According to RPBE, Pd/TiN(111) (single adatom, 1 ML NH adsorbed at next-layer N sites) (remark: the same calculation in r2SCAN+rVV10 missed its lab check on barriers; an idealized termination) has an E_d (hopping, easiest direction) of 0.204 eV. At the RPBE level, a single Ni adatom on Ni(111) under 3% of biaxial tension (remark: not checked against measurements) shows an E_d (hopping, easiest direction) of 0.095 eV. At the r2SCAN+rVV10 level, a single Co adatom on Ag(111) under 3% of biaxial compression (remark: not checked against measurements) shows an E_d (hopping, easiest direction) of 0.039 eV. At the RPBE level, F_1 on Ru(101̄0) (remark: the same calculation in r2SCAN+rVV10 missed its lab check on barriers; the program warned about an electronic state; the slab's magnetism may be an artefact) shows an E_d (hopping, easiest direction) of 0.044 eV. At the rev-vdW-DF2 level, a single vanadium adatom supported on monolayer HfS₂ in the 1T phase (remark: the same calculation in r2SCAN+rVV10 missed its lab check on barriers) shows an E_d (hopping, easiest direction) of 1.002 eV. According to HSE06//r2SCAN+rVV10, Pb_1 on monolayer WS₂ (remark: the same calculation in r2SCAN+rVV10 missed its lab check on barriers) has an E_d (hopping, easiest direction) of 0.280 eV. At the DFT (PBEsol) level, H_1 on Mg(0001) (remark: the same calculation in r2SCAN+rVV10 missed its lab check on barriers) shows an E_d (hopping, easiest direction) of 0.181 eV. According to DFT (PBEsol), Os_1 on W(100) (remark: the same calculation in r2SCAN+rVV10 missed its lab check on barriers) has an E_d (hopping, easiest direction) of 2.014 eV, a ΔE_hop, second easiest direction of 2.136 eV and an exchange diffusion barrier with a surface atom of 1.680 eV. According to r2SCAN+rVV10, an adsorbed Co monomer on a pseudomorphic Pt double layer on Ir(111) (remark: not checked against measurements; the added element's arrangement is assumed) has an E_d (hopping, easiest direction) of 0.159 eV. At the r2SCAN+rVV10 level, Pb_1 on Au(100) (remark: this method missed its lab check on barriers) shows an E_d (hopping, easiest direction) of 0.598 eV and an exchange diffusion barrier with a surface atom of 0.386 eV. At the rev-vdW-DF2 level, a W adatom on bare TaC(100) (remark: the same calculation in r2SCAN+rVV10 missed its lab check on barriers) shows an E_d (hopping, easiest direction) of 0.300 eV. At the DFT (PBEsol) level, Sb_1 on monolayer MoSe₂ (remark: the same calculation in r2SCAN+rVV10 missed its lab check on barriers; a closer site of lower spin may have been missed) shows an E_d (hopping, easiest direction) of 0.066 eV.